Computed values

r2SCAN run on a-InGaZnO4 at a low density of 5.24 g/cm³, In atom (bonded to 5 O; 3.69 Å from the defect) at interstitial H (charge -1; as H on metal; nearest metals Ga at 1.6 Å, Ga at 1.8 Å, Ga at 2.6 Å, Zn at 2.7 Å and Zn at 3.4 Å) (remark: not checked against measurements; a learned potential made the glass; usually not the lowest form at this charge; without the cell's charged background, about 0.2 eV higher per unit of positive charge; with the core hole its sign may differ) finished: initial-state In 1s binding-energy shift (relative to its element's mean in the defect-free film) = 0.02 eV, initial-state In 1s binding-energy shift (relative to the same atom without the defect) = -0.06 eV
ωB97M-V//r2SCAN+rVV10 run on GaEt3 adsorbed on Si(111), with one H on each top Si atom, molecularly adsorbed at 0.87 per nm² (remark: not checked against measurements) finished: adsorption energy (negative if bound) = -0.64 eV
r2SCAN with a full core hole run on amorphous 10:1:1 indium-gallium-zinc oxide, O atom (neighbours In at 2.11 Å (which has 5 O), In at 2.23 Å (4 O), In at 2.25 Å (5 O), In at 2.34 Å (5 O); 2.09 Å from the defect) at an O vacancy (charge +2; the missing O was bonded to 4 In; nearest metals In at 2.1 Å, In at 2.3 Å, In at 2.7 Å, In at 2.9 Å and In at 3.2 Å), broadened by 1 eV, energy scale aligned to the experimental peak of ZnO (remark: not checked against measurements; a learned potential made the glass) finished: peak cross-section of the O K-edge absorption (1st of 3 peaks) = 1.20 Mb, peak cross-section of the O K-edge absorption (2nd of 3 peaks) = 0.59 Mb, peak cross-section of the O K-edge absorption (3rd of 3 peaks) = 0.65 Mb
HSE06 on r2SCAN geometries run on amorphous 3:1:2 indium-gallium-zinc oxide, O atom (bonded to 1 In, 1 Ga and 1 Zn; 3.91 Å from the defect) at interstitial H (charge -1; as H on metal; nearest metals In at 1.8 Å, Zn at 1.8 Å, In at 2.8 Å, Zn at 2.8 Å and Zn at 3.0 Å) (remark: such values missed their lab check; a learned potential made the glass; usually not the lowest form at this charge; includes a lasting rearrangement of the glass) finished: quadrupole coupling C_Q of ¹⁷O = 4.54 MHz
HISS + transition-state theory with a kT/h prefactor run on ordinary near-interface As–As bond in Al2O3/In0.5Ga0.5As(001) (As-terminated substrate), 1.2 Å into the In0.5Ga0.5As from interface 1, the upper As-terminated (001) face of In0.5Ga0.5As against Al2O3, total charge 0, reaction: among the atoms of As-As + H2, a step that breaks As-As and H-H and forms As-H and As-H (remark: one path at one site in one model; a more direct path may be much lower; not checked against measurements) finished: log10 of the zero-point-corrected forward rate per second (at 125 °C) = -1.2, log10 of the zero-point-corrected forward rate per second (at 400 °C) = 4.8, log10 of the zero-point-corrected reverse rate per second (at 125 °C) = 3.5, log10 of the zero-point-corrected reverse rate per second (at 400 °C) = 7.6
r2SCAN with semicore states run on amorphous Ga2O3, Ga atom (bonded to 5 O at 1.85 to 2.02 Å) (the 2nd highest in coupling of 3 such), defect-free, quenched sample 2 (remark: such values missed their lab check; a learned potential made the glass) finished: quadrupole coupling C_Q of ⁷¹Ga = -13.4 MHz
LDA run on layer-ordered wurtzite GaN with Sc on 33.3% of cation sites, all in every second (0001) cation layer, fully relaxed Ga32Sc16N48 supercell, single-domain (remark: not checked against measurements) finished: elastic constant C11 = 292 GPa, elastic constant C12 = 135 GPa, elastic constant C13 = 125 GPa, elastic constant C33 = 262 GPa, elastic constant C44 = 65 GPa
PBE0-D3(BJ)//ωB97X-D3(BJ) run on the gas-phase dissociative ionization e⁻ + RuMeCl3 → RuCl3⁺ + CH3 + 2 e⁻ (remark: not checked against measurements; a ground state's spin is unsure) finished: thermochemical threshold energy at 0 K = 11.47 eV
transition-state theory on ωB97M-V//r2SCAN+rVV10 run on β-Si3N4(0001) surface with OH and NH densities of 6.0 and 6.0 nm⁻², respectively, (cyclopentadienyl)tris(dimethylamido)hafnium adsorbed, lateral cell area 1.50 nm², under 10 Pa of gas (remark: not checked against measurements; the slab has a lower form) finished: log10 of the equilibrium fractional coverage by the intact molecule, ignoring reactions (250 °C) = -7.8
r2SCAN + a Boltzmann size-effect model run on CuAl2-type AgIn2, single-crystalline, (001) top surface, in-plane current with I ⟂ [100], specularity parameter p = 0 at all surfaces (remark: not checked against measurements; its bulk resistivity comes from a calculation that missed its lab check) finished: thin-film resistivity at 295 K (5 nm thick) = 24.9 μΩ cm, thin-film resistivity at 295 K (10 nm thick) = 18.3 μΩ cm, thin-film resistivity at 295 K (20 nm thick) = 15.2 μΩ cm
ωB97M-V/SMD//B3LYP-D4 run on In–O bond cleavage in In(OH)F(H2O)-OIn(OH)2(H2O) (a cluster model of In2O3) by OH⁻ in aqueous solution, hydrolysis reaction, 3 additional explicit waters, etchant concentration 1 mol/L (remark: this method missed its lab check; includes the metal's uptake of water; the metal may hold too few waters; forms with a further bridge, which can be much lower, were left out) finished: electronic energy of the reactant complex relative to the separated reactants = -169.2 kJ/mol, electronic energy of the transition state relative to the separated reactants (In-O breaks) = -136.7 kJ/mol, electronic energy of the product complex relative to the separated reactants = -139.7 kJ/mol
r2SCAN+rVV10//rev-vdW-DF2 run on CCHCHO adsorbed on Ru(0001) (remark: the same calculation in rev-vdW-DF2 missed its lab check) finished: formation energy (against CH4(g), H2O(g) and H2(g)) = 2.95 eV
ωB97X-D3(BJ) run on Ir(acac)(CO) + SiH2Cl2 → IrH(SiHCl2)(acac)(CO) (oxidative addition, gas phase), acac: acetylacetonate finished: reaction entropy at 298 K and 1 bar = -169.4 J/(mol K), zero-point contribution to the reaction enthalpy = 4.9 kJ/mol
ωB97M-V//PBE0-D3(BJ) run on gas-phase reaction Zr(MeCp)I3 → Zr(MeCp)I2 + I (remark: not checked against measurements) finished: bond dissociation enthalpy at 298 K = 296.2 kJ/mol, Gibbs energy of reaction at 298 K and 1 bar = 252 kJ/mol, Gibbs energy of reaction at 500 K and 1 bar = 220 kJ/mol, Gibbs energy of reaction at 700 K and 1 bar = 189 kJ/mol
DLPNO-CCSD(T)/CBS//B3LYP-D4 plus ωB97M-V/SMD solvation run on the aqueous cleavage of the Si-H bond of Si(OH)F2-H by water, 3 further explicit waters, in pure water, associative path (remark: this method missed its lab check; the change with temperature is unreliable) finished: log10 of the Eyring rate per bond in s⁻¹ (80 °C, in pure water) = -1.2, log10 of the Eyring rate per bond in s⁻¹ (160 °C, in pure water) = 0.0
r2SCAN+rVV10 run on zinc blende AlN doped with 50% In on the cation sites, σ = 0, single SQS configuration, Al24In24N48 (remark: not checked against measurements) finished: energy relative to the wurtzite phase = 16.2 meV per formula unit
HSE06 run on CuAu-ordered Ga0.5Al0.5As (space group P-4m2, No. 115), N incorporated on the As sublattice, ordered alloy finished: only stable charge = 0.00 e
r2SCAN+rVV10 run on polar Pca2₁ phase of HfO2 with 6.25 cat.% Ce, no applied stress, Hf30Ce2O64 quasirandom supercell (one configuration), homogeneous reversal via polar-spacer layer interchange finished: mean travel of the anions relative to the cations = 0.559 Å, effective charge of an anion over its travel = -1.94 e
PBEsol run on bixbyite In2O3 (space group Ia-3), N migration by the interstitial mechanism, path: the lowest for long-range travel, charge +3 (remark: a rival form or path lies close; not checked against measurements) finished: lowest principal value of the saddle's elastic dipole less the ground state's orientation average (positive if it expands the crystal) = -7.7 eV, middle principal value of the saddle's elastic dipole less the ground state's orientation average (positive if it expands the crystal) = -5.6 eV, highest principal value of the saddle's elastic dipole less the ground state's orientation average (positive if it expands the crystal) = 3.4 eV
HSE06 on r2SCAN geometries run on ZnO (space group P63mc) doped with 1.2×10²¹ cm⁻³ S (2.78% of the O sublattice), regularly spaced neutral dopants, constrained to the pristine r2SCAN cell, no SO coupling (remark: not checked against measurements) finished: number of free carriers per dopant in the host's bands = 0.00, computed band gap of the undoped host = 2.514 eV, computed gap between the doped cell's filled and empty bands (at the sampled k-points) = 2.414 eV
harmonic transition-state theory on rev-vdW-DF2 run on dissociation of adsorbed SiCl2SiCl3 into adsorbed SiCl3 and SiCl2 on the Si-terminated NbSi2(10-12) surface (remark: this method missed its lab check on barriers; the saddle has no imaginary mode on a rigid slab) finished: log10 of the forward rate constant in s⁻¹ (200 °C) = 7.9, log10 of the forward rate constant in s⁻¹ (300 °C) = 8.7, log10 of the forward rate constant in s⁻¹ (400 °C) = 9.2, log10 of the backward rate constant in s⁻¹ (300 °C, per site at unit coverages) = 4.9
ωB97M-V//ωB97X-D3(BJ) run on metathesis reaction SiHCl3 + AlH(CH3)2 → SiH2Cl2 + Al(CH3)2Cl in the gas phase (remark: not checked against measurements) finished: activation enthalpy at 298 K (from separated reactants, singlet path) = -0.5 kJ/mol
scalar-relativistic PBE0 run on free pair of neutral chromium and cobalt atoms, state: lowest found, energy reference: free atoms (remark: not checked against measurements) finished: interaction energy (1.8 Å apart) = 0.890 eV, interaction energy (2 Å apart) = -0.253 eV
r2SCAN run on In-Ga-O in the amorphous phase (In:Ga at. ratio 1:2), O atom (bonded to 2 In and 2 Ga at 1.93 to 2.26 Å), defect-free quenched configuration #2 (remark: such values missed their lab check; a learned potential made the glass) finished: quadrupole coupling C_Q of ¹⁷O = 2.18 MHz, field-gradient asymmetry η = 0.44